Formula; Symmetry; Case; Theory; Remark; Density of electronic states g(E) within roughly 0.4 eV on either side of the Fermi level [states/eV per atom]
ordered AuIn₀.₅Al₁.₅; No. 115; neutral Au antisite on the In site, simulation box of 24 atoms; PBEsol; -; 0.317
Ni₂SrSi₂; No. 139; neutral vacant Ni site, simulation box of 25 atoms; PBEsol; -; 0.594
Co₇Mo₂WNb₃; No. 160; -; PBEsol; doubtful: the average over energy may be far from the value at the Fermi level itself, and can even change the other way; 1.240
IrBaP; No. 198; -; HSE06; -; 0.246
Sn₂Si₅C; No. 6; C-site B, site fraction 1/4; HSEsol; -; 0.131
TeSe; P212121; -; r2SCAN; doubtful; 0.376
ZnY₈As₃Te₄; No. 166; As-site Al, site fraction 1/6; LDA; -; 0.477
ZrCd3; Pm-3m; neutral C interstitial, 32-atom cell; GAM; -; 0.632
Hf2InTe4; P2/m; neutral In-on-Hf antisite (site 2 of 2), 28-atom cell; optB88-vdW; -; 0.329
Ti5NbC3; C2/m; Ag substituting for Ti (site 2 of 4), 1 in 20; r²SCAN+SOC; -; 0.588
Bi₂AuCa; No. 129; neutral O at an interstitial site, simulation box of 32 atoms; BEEF-vdW; -; 0.496
SnSb11; P3m1; -; mBEEF; -; 0.260